Computed values

α-alumina (space group R-3c), pair made of a missing aluminum atom and substitutional zinc on the aluminum site, charge -2, spin 1, about C1 symmetry, nucleus: O with 3 Al at 1.82 to 2.01 Å and 1 Zn at 2.15 Å, 4.92 Å from the atom with the most spin by PBEsol on HSE06 geometries => isotropic ¹⁷O hyperfine coupling a -12.4 MHz, axial ¹⁷O hyperfine coupling b (A∥ = a + 2b) -11.4 MHz, quadrupole coupling eQVzz/h of ¹⁷O 2.31 MHz, net spin on the atom (in its Voronoi cell) 0.142 electrons
monoclinic ZrO2 (space group P21/c), Cl on O's site next to Ta on Zr's site, charge 0, spin 1, on the O site with 3 Zr at a mean 2.09 Å, about C1 symmetry, nucleus: O with 2 Zr at 2.05 to 2.08 Å and 1 Ta at 2.14 Å, 2.14 Å from the atom with the most spin by r²SCAN on HSE06 geometries (remark: in a test radical the isotropic part was over 25% off the all-electron value) => isotropic ¹⁷O hyperfine coupling a -0.65 MHz, axial ¹⁷O hyperfine coupling b (A∥ = a + 2b) 1.12 MHz
monoclinic hafnium oxide, pair made of a lithium interstitial and substitutional scandium on the hafnium site, charge +1, spin 1/2, about C1 symmetry, nucleus: O with 3 Hf at 2.04 to 2.16 Å, 2.73 Å from the atom with the most spin by hybrid DFT (HSE06) => isotropic ¹⁷O hyperfine coupling a -10.2 MHz, axial ¹⁷O hyperfine coupling b (A∥ = a + 2b) -10.4 MHz, net spin on the atom (in its Voronoi cell) 0.059 electrons, net s spin on the atom (in its PAW sphere) 0.002 electrons, net p spin on the atom (in its PAW sphere) 0.053 electrons
HfZrO4 (space group Pc), W on Hf's site next to a vacancy of O, polar orthorhombic phase, Hf and Zr in alternate (001) planes, charge +1, spin 1/2, on the O site with 2 Hf and 2 Zr at a mean 2.19 Å, about C1 symmetry, nucleus: O with 1 W at 2.03 Å, 1 Zr at 2.11 Å and 1 Hf at 2.12 Å, 2.03 Å from the atom with the most spin by DD-PBE0 on HSE06 geometries => isotropic ¹⁷O hyperfine coupling a 3.40 MHz, axial ¹⁷O hyperfine coupling b (A∥ = a + 2b) -3.00 MHz, quadrupole coupling eQVzz/h of ¹⁷O -2.72 MHz, net spin on the atom (in its Voronoi cell) 0.018 electrons
alpha-quartz silica (space group P3_221), pair made of a lithium interstitial and substitutional boron on the silicon site, charge -1, spin 1/2, about C1 symmetry, nucleus: O with 2 Si at 1.60 to 1.70 Å, 1.7 Å from the atom with the most spin by DD-PBE0 on HSE06 geometries (remark: this charge is never the stable one) => isotropic ¹⁷O hyperfine coupling a -133 MHz, axial ¹⁷O hyperfine coupling b (A∥ = a + 2b) -20.9 MHz, quadrupole coupling eQVzz/h of ¹⁷O -4.57 MHz, net spin on the atom (in its Voronoi cell) 0.145 electrons
rutile GeO2 (space group P42/mnm), Co on Ge's site, charge 0, spin 1/2, about D2h symmetry, nucleus: O with 3 Ge at 1.88 to 1.91 Å, 3.92 Å from the atom with the most spin, mean of 8 alike by r²SCAN on HSE06 geometries (remark: in a test radical the isotropic part was over 25% off the all-electron value) => isotropic ¹⁷O hyperfine coupling a -0.42 MHz, axial ¹⁷O hyperfine coupling b (A∥ = a + 2b) -0.62 MHz
cubic yttrium oxide (space group Ia-3), pair made of a missing oxygen atom and substitutional aluminum on the yttrium site, charge -1, spin 1/2, on the Y site with 6 O at a mean 2.28 Å, about C1 symmetry, nucleus: O with 4 Y at 2.25 to 2.34 Å, 4.35 Å from the atom with the most spin by PBEsol on HSE06 geometries => isotropic ¹⁷O hyperfine coupling a -6.54 MHz, axial ¹⁷O hyperfine coupling b (A∥ = a + 2b) -1.18 MHz, quadrupole coupling eQVzz/h of ¹⁷O -0.79 MHz, net spin on the atom (in its Voronoi cell) 0.027 electrons